| crystal | system | functional | remark | harmonic wavenumber of the band's lowest mode [cm-1] | harmonic wavenumber of the band's highest mode [cm-1] |
|---|---|---|---|---|---|
| amorphous SiO₂ with 4.1 OH/nm² | band of the symmetric C-H stretch of CH3 bonded to C (2 modes per cell) at the reacting site before the step O-H* + (O)2Hf(NEtMe)2* → (O)3Hf(NEtMe)* + HNEtMe (earlier: Hf(NEtMe)4 binds at O-H and loses NEtMe as HNEtMe, then the grafted group loses NEtMe as HNEtMe to another O-H), slab model with a cell area of 1.5 nm² | r2SCAN+rVV10 | such values missed their lab check in r2SCAN+rVV10; one small patch, and a learned potential made the glass | 2995 | 3026 |